{"formula": "tetragonal Nb2LaRb2O7Cl", "sg": "P4/mmm, No. 123", "case": "valence-band holes", "xc": "r2SCAN with spin–orbit coupling", "highest power factor over relaxation time (300 K) [×10¹⁰ W/(m K² s)]": 27, "highest power factor over relaxation time (600 K) [×10¹⁰ W/(m K² s)]": 42, "highest power factor over relaxation time (900 K) [×10¹⁰ W/(m K² s)]": 49}